Simulation summary

Compound, Theory, Remark, Result
the reaction AlH(CH3)2Cl* → AlH(CH3)2* + Cl* on Al-terminated θ-CuAl2(001), RPBE//rev-vdW-DF2, an adsorbate has partly split, reaction barrier measured from the adsorbed reactant 0.20 eV
SiF₃_ads → SiF₂_ads + F_ads on silicon-terminated NbSi₂(10-12), rev-vdW-DF2, this method missed its lab check; the top lies below the separated reactants or products, reaction barrier measured from the adsorbed reactant 0.21 eV
"CH₃CCH(a) → CH₃C(a) + CH(a), NiAl(110), Al/Ni termination", rev-vdW-DF2, this method missed its lab check, reaction barrier measured from the adsorbed reactant 1.58 eV; E_TS relative to the gas-phase reactant -0.43 eV
reaction Ta(N(CH3)2)3(NH)* → Ta(HN(CH3)2)(N(CH3)2)2N* on N-terminated ε-TaN(10-11), rev-vdW-DF2, this method missed its lab check, reaction barrier measured from the adsorbed reactant 1.34 eV